Calculated properties

With HSE06, we obtain for AgSbSe (space group Pnma) a computed lowest direct bandgap of 0.621 eV and a directionally averaged hole effective mass (harmonic mean) of 0.171 m_0.
Calculations on Lu2S2BrI (space group Pmm2) with r2SCAN0 yield a computed lowest direct bandgap of 4.482 eV.
Calculations on MgTaVO2F8 (space group Cm) with GW (G₀W₀@r2SCAN) yield a computed lowest direct bandgap of 6.457 eV.
With HSE03, we obtain for Ba2AgAs (space group Fm-3m) (constrained to the Sr2AgAs lattice) a computed lowest direct bandgap of 0.597 eV.
Calculations on GaAl5Sb6 (space group P-4m2) with B1WC yield a computed lowest direct bandgap of 1.667 eV.
With HSE06, we obtain for CaTa2O6 (space group P4/mmm) a computed lowest direct bandgap of 4.297 eV.
With PBEsol, we obtain for SrMg2SbBi (space group P3m1) (constrained to the BaMg2SbBi lattice) a computed lowest direct bandgap of 0.726 eV.
Calculations on CaMg2H6 (space group P4/mmm) (+0.8% (110) biaxial strain) with DD-RSH-CAM yield a computed lowest direct bandgap of 4.615 eV.